Simulation summary

[DFT-PBEsol] Ir at the bcc Mo Σ9 (114)[11̄0] symmetric tilt GB, area per solute atom of 0.84 nm² (remark: the same calculation in r2SCAN missed its lab check): segregation energy at the most stable site, relative to a substitutional site in bulk Mo (negative = favorable segregation) = -1.40 eV
[DFT-r2SCAN] germanium at the coincidence-lattice interface of molybdenum (110) with the tantalum-terminated (0001) face of WC-type TaN, on the highest-compression Mo site, 1 solute per 1.05 nm², 15:14 surface-cell ratio, 0.4° in-plane rotation, TaN under 1.4% and -0.7% strain (remark: not checked against measurements; an idealized interface, with no sites tried inside the TaN): segregation energy ΔE_seg from a bulk Mo substitutional site (negative if bound) = 0.08 eV
[RPBE] Y at the coincidence interface of Mo(001) with TiN(001), one solute atom per 0.79 nm², matched at 8:9 surface cells, rotated by 45°, TiN strained by -0.7% and -0.7% (remark: not checked against measurements; an idealized interface, with no sites tried inside the TiN): segregation energy at the most stable site, relative to a substitutional site in bulk Mo (negative = favorable segregation) = -2.45 eV
[RPBE] nickel segregated at the Mo(110)∥Ti(0001) coincidence interface, A = 1.05 nm² per solute, coincidence lattice of 15:14 surface meshes, azimuthal rotation 0.4°, Ti strained by 1.4% and -0.6% (remark: not checked against measurements; an idealized interface, with no sites tried inside the Ti; the partner has distorted; may depend strongly on the coverage): segregation energy at the most stable site, relative to a substitutional site in bulk Mo (negative = favorable segregation) = -1.70 eV